- LiInSe2 [Pna21], -1% biaxial strain in the (010) plane: r2SCAN+rVV10 reciprocal of the direction-averaged inverse hole effective mass 0.532 mₑ, strain energy 0.963 meV per atom, direction-averaged in-plane stress σ$_{ip}$ (positive for tension) -0.572 GPa